Calculated properties

r2SCAN predicts that GdRh6SnB2 (gadolinium rhodium tin boride) (space group #225) has a largest atom-resolved magnetic moment of 7.03 μ_B, a μ_0M_s of 0.52 T, an absolute spin polarisation at the Fermi level of 19 % and a ferromagnetic stabilization energy relative to the lowest competing magnetic order of 7 meV per magnetic atom. r2SCAN gives the Mn-Fe-Pd compound MnFePd2 (space group #139) a largest atom-resolved magnetic moment of 4.09 μ_B, a μ_0M_s of 0.00 T, an absolute spin polarisation at the Fermi level of 0.0 % and a ferromagnetic stabilization energy relative to the lowest competing magnetic order of -72 meV per magnetic atom.